Calculations on Os5Pd2 [R-3m, No. 166] with DFT (r2SCAN) yield a bulk modulus B of 326 GPa.

Calculations on Li5Ni3N3 [P-62m] with DFT (r2SCAN) yield a bulk modulus B of 83 GPa.

Calculations on LiMgSbO4 [I-42d] with DFT (r2SCAN) yield a bulk modulus B of 119 GPa.

With DFT (r2SCAN), we obtain for KPt63 [Fm-3m, No. 225] a bulk modulus B of 249 GPa.

Calculations on VCrP [P-62m, No. 189] with DFT (PBEsol) yield a bulk modulus B of 249 GPa.

With DFT (r2SCAN), we obtain for Ta3NbSi2 [Fmm2, No. 42] a bulk modulus B of 222 GPa.

Calculations on RhIrPt [P4/nmm, No. 129] with DFT (r2SCAN) yield a bulk modulus B of 308 GPa.

Calculations on Mn2Co5Ir13 [P4/mmm] with DFT (r2SCAN) yield a bulk modulus B of 281 GPa.